We ran r2SCAN on an In atom (neighbours O at 2.02, 2.10, 2.11 and 2.12 Å; nearest metal Ga at 3.15 Å; 2.68 Å from the defect) at interstitial H (charge 0; as H on metal; nearest metals Zn at 1.7 Å, In at 2.1 Å, In at 2.7 Å, In at 3.1 Å and Ga at 3.3 Å) in amorphous InGaZnO4 (remark: a learned potential made the glass; the structure isn't a minimum in HSE06; this method's Ga and In couplings were 30 to 70% too small in two measured radicals; the isotropic part lacks core polarization; this form is never the stable one in HSE06) and found that its isotropic ¹¹⁵In hyperfine coupling is -82.4 MHz, its principal ¹¹⁵In hyperfine value (smallest in size) is -80.0 MHz, its principal ¹¹⁵In hyperfine value (middle in size) is -81.2 MHz and its principal ¹¹⁵In hyperfine value (largest in size) is -85.8 MHz.
We ran r2SCAN on an In atom (neighbours O at 2.03, 2.09, 2.10, 2.19 and 2.28 Å; nearest metal Zn at 3.12 Å; 4.41 Å from the defect) at an O vacancy holding two H (charge +1; as H2; the missing O was bonded to 3 Ga; nearest metals Ga at 1.9 Å, Ga at 2.4 Å, Ga at 2.8 Å, Ga at 3.0 Å and Ga at 3.2 Å) in amorphous In-Ga-Zn oxide (In:Ga:Zn = 1:4:1) (remark: not checked against measurements; a learned potential made the glass; this method's Ga and In couplings were 30 to 70% too small in two measured radicals; the isotropic part lacks core polarization; this form is never the stable one in HSE06) and found that its isotropic ¹¹⁵In hyperfine coupling is 104 MHz, its principal ¹¹⁵In hyperfine value (smallest in size) is 101 MHz, its principal ¹¹⁵In hyperfine value (middle in size) is 102 MHz and its principal ¹¹⁵In hyperfine value (largest in size) is 110 MHz.
When an In atom (neighbours O at 2.13, 2.14, 2.17, 2.22, 2.26 and 2.27 Å; nearest metal In at 3.14 Å; 3.04 Å from the defect) at interstitial H (charge 0; as H on metal; nearest metals Zn at 1.9 Å, Zn at 2.8 Å, Zn at 3.0 Å, In at 3.0 Å and In at 3.1 Å) in amorphous In-Zn oxide (In:Zn = 5:1) is calculated with LAK on r²SCAN geometries (remark: a learned potential made the glass; the isotropic part lacks core polarization; this form is never the stable one in HSE06), the isotropic ¹¹⁵In hyperfine coupling is -49.2 MHz, the principal ¹¹⁵In hyperfine value (smallest in size) is -48.0 MHz, the principal ¹¹⁵In hyperfine value (middle in size) is -48.7 MHz and the principal ¹¹⁵In hyperfine value (largest in size) is -51.0 MHz.
We ran HSE06 on r²SCAN geometries on an In atom (neighbours O at 2.10, 2.13, 2.19, 2.27 and 2.45 Å; H at 1.99 Å; nearest metal Ga at 3.00 Å; 1.99 Å from the defect) at an O vacancy holding one H (charge 0; as H on metal; the missing O was bonded to 1 In and 2 Ga; nearest metals Ga at 1.6 Å, Ga at 1.9 Å, In at 2.5 Å, Zn at 3.3 Å and In at 3.5 Å) in amorphous oxide with a metal composition of In:Ga:Zn = 1:3:2 (remark: not checked against measurements; a learned potential made the glass; it may ionize in a larger cell; this method's Ga and In couplings were 30 to 70% too small in two measured radicals; the isotropic part lacks core polarization; this form is never the stable one in HSE06) and found that its isotropic ¹¹⁵In hyperfine coupling is 763 MHz, its principal ¹¹⁵In hyperfine value (smallest in size) is 727 MHz, its principal ¹¹⁵In hyperfine value (middle in size) is 728 MHz and its principal ¹¹⁵In hyperfine value (largest in size) is 833 MHz.
We ran r2SCAN on an In atom (neighbours O at 2.01, 2.07, 2.09, 2.13 and 2.61 Å; nearest metal In at 3.33 Å; 2.3 Å from the defect) at an O vacancy (charge +1; the missing O was bonded to 4 In; nearest metals In at 1.9 Å, In at 2.2 Å, In at 2.3 Å, In at 2.6 Å and In at 3.6 Å) in amorphous In₂O₃ (a-In₂O₃) (remark: not checked against measurements; a learned potential made the glass; it may ionize in a larger cell; this method's Ga and In couplings were 30 to 70% too small in two measured radicals; the isotropic part lacks core polarization; this form is never the stable one in HSE06) and found that its isotropic ¹¹⁵In hyperfine coupling is 142 MHz, its principal ¹¹⁵In hyperfine value (smallest in size) is 135 MHz, its principal ¹¹⁵In hyperfine value (middle in size) is 137 MHz and its principal ¹¹⁵In hyperfine value (largest in size) is 154 MHz.
We ran r2SCAN on an In atom (neighbours O at 2.10, 2.17, 2.17, 2.25, 2.28 and 2.38 Å; nearest metal Ga at 3.05 Å; 4.31 Å from the defect) at an O vacancy (charge +1; the missing O was bonded to 1 In and 2 Ga; nearest metals Ga at 1.6 Å, Ga at 2.8 Å, In at 2.8 Å, In at 2.9 Å and Zn at 3.2 Å) in amorphous In-Ga-Zn oxide (In:Ga:Zn = 1:2:1) (remark: not checked against measurements; a learned potential made the glass; this method's Ga and In couplings were 30 to 70% too small in two measured radicals; the isotropic part lacks core polarization; this form is never the stable one in HSE06) and found that its isotropic ¹¹⁵In hyperfine coupling is 125 MHz, its principal ¹¹⁵In hyperfine value (smallest in size) is 124 MHz, its principal ¹¹⁵In hyperfine value (middle in size) is 124 MHz and its principal ¹¹⁵In hyperfine value (largest in size) is 127 MHz.
When an In atom (neighbours O at 2.11, 2.12, 2.13, 2.21 and 2.32 Å; nearest metal Zn at 3.10 Å; 2.49 Å from the defect) at an O vacancy (charge +1; the missing O was bonded to 2 In and 2 Zn; nearest metals Zn at 1.8 Å, In at 2.2 Å, In at 2.5 Å, Zn at 2.6 Å and Ga at 3.3 Å) in amorphous oxide with a metal composition of In:Ga:Zn = 1:1:2 is calculated with HSE06 on r²SCAN geometries (remark: not checked against measurements; a learned potential made the glass; this method's Ga and In couplings were 30 to 70% too small in two measured radicals; the isotropic part lacks core polarization; this form is never the stable one in HSE06), the isotropic ¹¹⁵In hyperfine coupling is 439 MHz, the principal ¹¹⁵In hyperfine value (smallest in size) is 423 MHz, the principal ¹¹⁵In hyperfine value (middle in size) is 425 MHz and the principal ¹¹⁵In hyperfine value (largest in size) is 470 MHz.
We ran HSE06 on r²SCAN geometries on an In atom (neighbours O at 2.04, 2.04, 2.06 and 2.20 Å; nearest metal Ga at 3.20 Å; 2.06 Å from the defect) at an O vacancy (charge +1; the missing O was bonded to 3 In and 1 Ga; nearest metals Ga at 1.9 Å, In at 2.1 Å, In at 2.4 Å, In at 2.5 Å and In at 3.7 Å) in amorphous In-Ga oxide (In:Ga = 3:1) (remark: not checked against measurements; a learned potential made the glass; this method's Ga and In couplings were 30 to 70% too small in two measured radicals; the isotropic part lacks core polarization; this form is never the stable one in HSE06) and found that its isotropic ¹¹⁵In hyperfine coupling is 471 MHz, its principal ¹¹⁵In hyperfine value (smallest in size) is 438 MHz, its principal ¹¹⁵In hyperfine value (middle in size) is 441 MHz and its principal ¹¹⁵In hyperfine value (largest in size) is 534 MHz.
When an In atom (neighbours O at 2.05, 2.08, 2.11, 2.17 and 2.26 Å; nearest metal Zn at 3.23 Å; 4.68 Å from the defect) at an O vacancy (charge +1; the missing O was bonded to 1 In, 1 Ga and 1 Zn; nearest metals Ga at 1.6 Å, Zn at 1.7 Å, In at 2.3 Å, Zn at 3.4 Å and In at 3.5 Å) in amorphous oxide with a metal composition of In:Ga:Zn = 5:1:3 is calculated with r2SCAN (remark: not checked against measurements; a learned potential made the glass; it may ionize in a larger cell; this method's Ga and In couplings were 30 to 70% too small in two measured radicals; the isotropic part lacks core polarization; this form is never the stable one in HSE06), the isotropic ¹¹⁵In hyperfine coupling is 106 MHz, the principal ¹¹⁵In hyperfine value (smallest in size) is 101 MHz, the principal ¹¹⁵In hyperfine value (middle in size) is 102 MHz and the principal ¹¹⁵In hyperfine value (largest in size) is 116 MHz.
When an In atom (neighbours O at 2.05, 2.08, 2.14, 2.22, 2.28 and 2.34 Å; nearest metal Zn at 3.06 Å; 8.39 Å from the defect) at interstitial H (charge 0; as H on metal; nearest metals Ga at 1.8 Å, In at 2.0 Å, Zn at 2.4 Å, In at 2.5 Å and Ga at 2.8 Å) in amorphous oxide with a metal composition of In:Ga:Zn = 3:2:1 is calculated with HSE06 on r²SCAN geometries (remark: a learned potential made the glass; the structure isn't a minimum in HSE06; this method's Ga and In couplings were 30 to 70% too small in two measured radicals; the isotropic part lacks core polarization; this form is never the stable one in HSE06), the isotropic ¹¹⁵In hyperfine coupling is -99.0 MHz, the principal ¹¹⁵In hyperfine value (smallest in size) is -97.0 MHz, the principal ¹¹⁵In hyperfine value (middle in size) is -98.0 MHz and the principal ¹¹⁵In hyperfine value (largest in size) is -100 MHz.
When an In atom (neighbours O at 2.12, 2.14, 2.16 and 2.20 Å; nearest metal Zn at 2.88 Å; 2.07 Å from the defect) with the most spin in its sphere at an O vacancy (charge +1; the missing O was bonded to 1 In and 2 Zn; nearest metals Zn at 1.8 Å, In at 2.1 Å, Zn at 2.5 Å, In at 3.5 Å and In at 3.5 Å) in amorphous In-Zn oxide (In:Zn = 2:1) is calculated with HSE06 on r²SCAN geometries (remark: not checked against measurements; a learned potential made the glass; this method's Ga and In couplings were 30 to 70% too small in two measured radicals; the isotropic part lacks core polarization; this form is never the stable one in HSE06), the isotropic ¹¹⁵In hyperfine coupling is 2556 MHz, the principal ¹¹⁵In hyperfine value (smallest in size) is 2456 MHz, the principal ¹¹⁵In hyperfine value (middle in size) is 2461 MHz and the principal ¹¹⁵In hyperfine value (largest in size) is 2751 MHz.
We ran r2SCAN on an In atom (neighbours O at 2.08, 2.12, 2.16, 2.16 and 2.22 Å; nearest metal Zn at 3.03 Å; 3.17 Å from the defect) at interstitial H (charge 0; as H on metal; nearest metals Zn at 1.7 Å, In at 2.0 Å, Zn at 3.1 Å, In at 3.2 Å and Ga at 3.3 Å) in amorphous In-Ga-Zn oxide (In:Ga:Zn = 2:1:2) (remark: a learned potential made the glass; the structure isn't a minimum in HSE06; this method's Ga and In couplings were 30 to 70% too small in two measured radicals; the isotropic part lacks core polarization; this form is never the stable one in HSE06) and found that its isotropic ¹¹⁵In hyperfine coupling is -55.7 MHz, its principal ¹¹⁵In hyperfine value (smallest in size) is -54.1 MHz, its principal ¹¹⁵In hyperfine value (middle in size) is -55.3 MHz and its principal ¹¹⁵In hyperfine value (largest in size) is -57.6 MHz.
When an In atom (neighbours O at 2.05, 2.08, 2.14, 2.19 and 2.29 Å; nearest metal Zn at 2.97 Å; 2.9 Å from the defect) at interstitial H (charge 0; as H on metal; nearest metals Zn at 1.8 Å, Zn at 1.8 Å, In at 2.9 Å, In at 3.0 Å and Zn at 3.2 Å) in indium zinc oxide (amorphous, 1 In per 1 Zn) is calculated with r2SCAN (remark: a learned potential made the glass; the structure isn't a minimum in HSE06; this method's Ga and In couplings were 30 to 70% too small in two measured radicals; the isotropic part lacks core polarization; this form is never the stable one in HSE06), the isotropic ¹¹⁵In hyperfine coupling is -49.3 MHz, the principal ¹¹⁵In hyperfine value (smallest in size) is -47.5 MHz, the principal ¹¹⁵In hyperfine value (middle in size) is -48.5 MHz and the principal ¹¹⁵In hyperfine value (largest in size) is -51.9 MHz.
We ran HSE06 on r²SCAN geometries on an In atom (neighbours O at 2.11, 2.12, 2.13 and 2.15 Å; nearest metal In at 3.32 Å; 2.16 Å from the defect) with the most spin in its sphere at an O vacancy (charge +1; the missing O was bonded to 4 In; nearest metals In at 2.2 Å, In at 2.3 Å, In at 2.4 Å and In at 2.7 Å) in amorphous oxide with a metal composition of In:Ga:Zn = 10:1:1 (remark: not checked against measurements; a learned potential made the glass; it may ionize in a larger cell; this method's Ga and In couplings were 30 to 70% too small in two measured radicals; the isotropic part lacks core polarization; this form is never the stable one in HSE06) and found that its isotropic ¹¹⁵In hyperfine coupling is 2160 MHz, its principal ¹¹⁵In hyperfine value (smallest in size) is 2107 MHz, its principal ¹¹⁵In hyperfine value (middle in size) is 2110 MHz and its principal ¹¹⁵In hyperfine value (largest in size) is 2263 MHz.
We ran LAK on r²SCAN geometries on an In atom (neighbours O at 2.08, 2.08, 2.18, 2.18 and 2.55 Å; nearest metal Zn at 3.18 Å; 4.01 Å from the defect) at an O vacancy (charge +1; the missing O was bonded to 3 In and 1 Ga; nearest metals In at 1.9 Å, In at 2.0 Å, Ga at 2.4 Å, In at 2.8 Å and Zn at 3.3 Å) in amorphous In-Ga-Zn oxide (In:Ga:Zn = 2:1:1) (remark: not checked against measurements; a learned potential made the glass; it may ionize in a larger cell; the isotropic part lacks core polarization; this form is never the stable one in HSE06) and found that its isotropic ¹¹⁵In hyperfine coupling is 83.0 MHz, its principal ¹¹⁵In hyperfine value (smallest in size) is 82.0 MHz, its principal ¹¹⁵In hyperfine value (middle in size) is 82.0 MHz and its principal ¹¹⁵In hyperfine value (largest in size) is 86.0 MHz.
When an In atom (neighbours O at 2.01, 2.09, 2.17, 2.20 and 2.22 Å; nearest metal Zn at 2.67 Å; 4.36 Å from the defect) at an O vacancy (charge +1; the missing O was bonded to 1 Ga and 3 Zn; nearest metals Ga at 1.7 Å, Zn at 1.7 Å, Zn at 2.2 Å, Zn at 2.6 Å and Zn at 2.9 Å) in amorphous oxide with a metal composition of In:Ga:Zn = 1:1:4 is calculated with HSE06 on r²SCAN geometries (remark: not checked against measurements; a learned potential made the glass; this method's Ga and In couplings were 30 to 70% too small in two measured radicals; the isotropic part lacks core polarization; this form is never the stable one in HSE06), the isotropic ¹¹⁵In hyperfine coupling is 36.7 MHz, the principal ¹¹⁵In hyperfine value (smallest in size) is 35.3 MHz, the principal ¹¹⁵In hyperfine value (middle in size) is 35.5 MHz and the principal ¹¹⁵In hyperfine value (largest in size) is 39.2 MHz.
We ran LAK on r²SCAN geometries on an In atom (neighbours O at 2.08, 2.14, 2.21, 2.23, 2.26 and 2.35 Å; nearest metal Zn at 3.11 Å; 5.01 Å from the defect) at an O vacancy holding one H (charge 0; as H on metal; the missing O was bonded to 4 In; nearest metals In at 2.1 Å, In at 2.1 Å, In at 2.6 Å, In at 2.6 Å and In at 2.9 Å) in amorphous oxide with a metal composition of In:Ga:Zn = 3:1:1 (remark: not checked against measurements; a learned potential made the glass; it may ionize in a larger cell; the isotropic part lacks core polarization; this form is never the stable one in HSE06) and found that its isotropic ¹¹⁵In hyperfine coupling is 122 MHz, its principal ¹¹⁵In hyperfine value (smallest in size) is 120 MHz, its principal ¹¹⁵In hyperfine value (middle in size) is 120 MHz and its principal ¹¹⁵In hyperfine value (largest in size) is 126 MHz.
We ran r2SCAN on an In atom (neighbours O at 2.07, 2.10, 2.11, 2.12 and 2.20 Å; nearest metal Ga at 3.11 Å; 5.01 Å from the defect) at an O vacancy (charge +1; the missing O was bonded to 3 In; nearest metals In at 1.7 Å, In at 2.2 Å, In at 2.3 Å, Ga at 3.1 Å and Zn at 3.4 Å) in amorphous oxide with a metal composition of In:Ga:Zn = 2:3:1 (remark: not checked against measurements; a learned potential made the glass; this method's Ga and In couplings were 30 to 70% too small in two measured radicals; the isotropic part lacks core polarization; this form is never the stable one in HSE06) and found that its isotropic ¹¹⁵In hyperfine coupling is 136 MHz, its principal ¹¹⁵In hyperfine value (smallest in size) is 132 MHz, its principal ¹¹⁵In hyperfine value (middle in size) is 132 MHz and its principal ¹¹⁵In hyperfine value (largest in size) is 144 MHz.
We ran LAK on r²SCAN geometries on an In atom (neighbours O at 2.03, 2.08, 2.13, 2.18 and 2.30 Å; nearest metal Ga at 2.95 Å; 4.71 Å from the defect) at an O vacancy (charge +1; the missing O was bonded to 1 In, 1 Ga and 1 Zn; nearest metals Ga at 1.7 Å, In at 2.0 Å, Zn at 2.3 Å, In at 3.2 Å and Zn at 3.4 Å) in amorphous In-Ga-Zn oxide (In:Ga:Zn = 4:2:3) (remark: not checked against measurements; a learned potential made the glass; the isotropic part lacks core polarization; this form is never the stable one in HSE06) and found that its isotropic ¹¹⁵In hyperfine coupling is 27.6 MHz, its principal ¹¹⁵In hyperfine value (smallest in size) is 24.2 MHz, its principal ¹¹⁵In hyperfine value (middle in size) is 24.7 MHz and its principal ¹¹⁵In hyperfine value (largest in size) is 33.8 MHz.
We ran LAK on r²SCAN geometries on an In atom (neighbours O at 2.08, 2.12, 2.19, 2.29 and 2.40 Å; nearest metal Zn at 3.35 Å; 4.86 Å from the defect) at an O vacancy (charge +1; the missing O was bonded to 1 Ga and 3 Zn; nearest metals Ga at 1.8 Å, Zn at 1.9 Å, Zn at 2.4 Å, Zn at 2.4 Å and Zn at 3.3 Å) in amorphous oxide with a metal composition of In:Ga:Zn = 2:1:3 (remark: not checked against measurements; a learned potential made the glass; it may ionize in a larger cell; the isotropic part lacks core polarization; this form is never the stable one in HSE06) and found that its isotropic ¹¹⁵In hyperfine coupling is 74.0 MHz, its principal ¹¹⁵In hyperfine value (smallest in size) is 71.0 MHz, its principal ¹¹⁵In hyperfine value (middle in size) is 72.0 MHz and its principal ¹¹⁵In hyperfine value (largest in size) is 79.0 MHz.
When an In atom (neighbours O at 2.08, 2.11, 2.17, 2.23, 2.39 and 2.54 Å; nearest metal In at 3.22 Å; 6.06 Å from the defect) at an O vacancy (charge +1; the missing O was bonded to 3 In and 2 Zn; nearest metals In at 2.4 Å, Zn at 2.4 Å, In at 2.5 Å, Zn at 2.5 Å and In at 2.6 Å) in amorphous oxide with a metal composition of In:Ga:Zn = 4:1:1 is calculated with LAK on r²SCAN geometries (remark: not checked against measurements; a learned potential made the glass; it may ionize in a larger cell; the isotropic part lacks core polarization; this form is never the stable one in HSE06), the isotropic ¹¹⁵In hyperfine coupling is 92.0 MHz, the principal ¹¹⁵In hyperfine value (smallest in size) is 91.0 MHz, the principal ¹¹⁵In hyperfine value (middle in size) is 91.0 MHz and the principal ¹¹⁵In hyperfine value (largest in size) is 96.0 MHz.
When an In atom (neighbours O at 2.07, 2.15, 2.16, 2.20 and 2.23 Å; nearest metal Zn at 3.23 Å; 4.2 Å from the defect) at interstitial H (charge 0; as H on metal; nearest metals Zn at 1.7 Å, In at 1.9 Å, In at 2.8 Å, Zn at 2.9 Å and Zn at 3.0 Å) in amorphous oxide with a metal composition of In:Ga:Zn = 3:1:2 is calculated with r2SCAN (remark: a learned potential made the glass; the structure isn't a minimum in HSE06; this method's Ga and In couplings were 30 to 70% too small in two measured radicals; the isotropic part lacks core polarization; this form is never the stable one in HSE06), the isotropic ¹¹⁵In hyperfine coupling is -103 MHz, the principal ¹¹⁵In hyperfine value (smallest in size) is -100 MHz, the principal ¹¹⁵In hyperfine value (middle in size) is -103 MHz and the principal ¹¹⁵In hyperfine value (largest in size) is -106 MHz.
We ran HSE06 on r²SCAN geometries on an In atom (neighbours O at 2.10, 2.11, 2.17, 2.18, 2.23 and 2.64 Å; nearest metal In at 3.24 Å; 3.74 Å from the defect) at an O vacancy holding one H (charge 0; as H on metal; the missing O was bonded to 1 In and 2 Ga; nearest metals Ga at 1.8 Å, Ga at 2.0 Å, In at 2.1 Å, Ga at 3.6 Å and Ga at 3.6 Å) in indium gallium oxide (amorphous, 1 In per 5 Ga) (remark: not checked against measurements; a learned potential made the glass; it may ionize in a larger cell; this method's Ga and In couplings were 30 to 70% too small in two measured radicals; the isotropic part lacks core polarization; this form is never the stable one in HSE06) and found that its isotropic ¹¹⁵In hyperfine coupling is 105 MHz, its principal ¹¹⁵In hyperfine value (smallest in size) is 102 MHz, its principal ¹¹⁵In hyperfine value (middle in size) is 103 MHz and its principal ¹¹⁵In hyperfine value (largest in size) is 109 MHz.
We ran r2SCAN on an In atom (neighbours O at 2.11, 2.13, 2.13, 2.19, 2.19 and 2.52 Å; nearest metal Zn at 3.09 Å; 3.36 Å from the defect) at interstitial H (charge 0; as H on metal; nearest metals Zn at 1.7 Å, In at 2.4 Å, Zn at 2.8 Å, In at 2.9 Å and Zn at 3.1 Å) in indium zinc oxide (amorphous, 1 In per 2 Zn) (remark: a learned potential made the glass; the structure isn't a minimum in HSE06; this method's Ga and In couplings were 30 to 70% too small in two measured radicals; the isotropic part lacks core polarization; this form is never the stable one in HSE06) and found that its isotropic ¹¹⁵In hyperfine coupling is -36.9 MHz, its principal ¹¹⁵In hyperfine value (smallest in size) is -36.0 MHz, its principal ¹¹⁵In hyperfine value (middle in size) is -36.7 MHz and its principal ¹¹⁵In hyperfine value (largest in size) is -38.0 MHz.
When an In atom (neighbours O at 1.99, 2.07, 2.13 and 2.27 Å; nearest metal Ga at 3.00 Å; 2.29 Å from the defect) at an O vacancy (charge +1; the missing O was bonded to 4 In; nearest metals In at 2.2 Å, In at 2.3 Å, In at 2.3 Å, Ga at 3.3 Å and Ga at 3.6 Å) in indium gallium oxide (amorphous, 1 In per 2 Ga) is calculated with LAK on r²SCAN geometries (remark: not checked against measurements; a learned potential made the glass; it may ionize in a larger cell; the isotropic part lacks core polarization; this form is never the stable one in HSE06), the isotropic ¹¹⁵In hyperfine coupling is 1156 MHz, the principal ¹¹⁵In hyperfine value (smallest in size) is 1121 MHz, the principal ¹¹⁵In hyperfine value (middle in size) is 1126 MHz and the principal ¹¹⁵In hyperfine value (largest in size) is 1221 MHz.
We ran r2SCAN on an In atom (neighbours O at 2.01, 2.09, 2.12 and 2.18 Å; nearest metal Zn at 2.92 Å; 2.03 Å from the defect) at an O vacancy (charge +1; the missing O was bonded to 2 In, 1 Ga and 1 Zn; nearest metals Ga at 1.8 Å, In at 2.0 Å, Zn at 2.4 Å, In at 2.7 Å and In at 3.6 Å) in amorphous oxide with a metal composition of In:Ga:Zn = 5:1:6 (remark: not checked against measurements; a learned potential made the glass; this method's Ga and In couplings were 30 to 70% too small in two measured radicals; the isotropic part lacks core polarization; this form is never the stable one in HSE06) and found that its isotropic ¹¹⁵In hyperfine coupling is 680 MHz, its principal ¹¹⁵In hyperfine value (smallest in size) is 631 MHz, its principal ¹¹⁵In hyperfine value (middle in size) is 647 MHz and its principal ¹¹⁵In hyperfine value (largest in size) is 762 MHz.
We ran LAK on r²SCAN geometries on an In atom (neighbours O at 2.07, 2.15, 2.16 and 2.44 Å; nearest metal Ga at 3.32 Å; 2.15 Å from the defect) with the most spin in its sphere at an O vacancy (charge +1; the missing O was bonded to 2 In and 1 Ga; nearest metals In at 2.1 Å, In at 2.3 Å, Ga at 3.3 Å, In at 3.4 Å and In at 3.6 Å) in indium gallium oxide (amorphous, 1 In per 1 Ga) (remark: not checked against measurements; a learned potential made the glass; it may ionize in a larger cell; the isotropic part lacks core polarization; this form is never the stable one in HSE06) and found that its isotropic ¹¹⁵In hyperfine coupling is 4753 MHz, its principal ¹¹⁵In hyperfine value (smallest in size) is 4682 MHz, its principal ¹¹⁵In hyperfine value (middle in size) is 4685 MHz and its principal ¹¹⁵In hyperfine value (largest in size) is 4891 MHz.